DFT results

amorphous InGaZnO4 of low density (5.53 g/cm³), O atom (neighbours Zn at 1.95 Å (which has 4 O), Zn at 1.95 Å (4 O), Zn at 2.02 Å (4 O), Zn at 2.04 Å (4 O); 3.45 Å from the defect) at an O vacancy (charge 0; the missing O was bonded to 1 In, 1 Ga and 1 Zn; nearest metals Zn at 1.4 Å, Ga at 1.7 Å, In at 1.9 Å, Zn at 2.8 Å and Zn at 3.4 Å), 1 eV broadening, energy scale calibrated to ZnO's measured peak; LAK with a full core hole on r2SCAN geometries (remark: such values missed their lab check; a learned potential made the glass); O K-edge onset energy (σ = 0.25 Mb): 532.00 eV; centre of gravity of the oxygen K-edge X-ray absorption spectrum over 528–548 eV: 538.56 eV; O K-edge NEXAFS peak position (1st of 4): 533.9 eV; energy of the 2nd of 4 maxima in the oxygen K-edge X-ray absorption spectrum: 536.6 eV; energy of the 3rd of 4 peaks in the O K-edge XAS spectrum: 539.0 eV; O K-edge NEXAFS peak position (4th of 4): 544.1 eV